DFT results

compound & system & method & remark & Δ$_r$G(25 °C) [kJ mol⁻¹] \\
\hline
aq. reaction producing NH$_3$ + HfF$_4$ from HF + HfF$_3$(NH$_2$) & 1 M in pure H2O, no dissociation, no explicit solvent waters & r2SCAN-D4/SMD//B3LYP-D4 & checked against only a few measurements; the continuum hydrates HF too weakly & -117.9 \\
aq. reaction producing SiH$_3$(NH$_2$) + SiF$_2$(NH$_2$)(OOH) from SiF$_2$(NH$_2$)(NHSiH$_3$) + H$_2$O$_2$ & 1 M in pure H2O, no dissociation, no explicit solvent waters & LC-ωPBE-D3(BJ)/SMD//B3LYP-D4 & checked against only a few measurements & 4.7 \\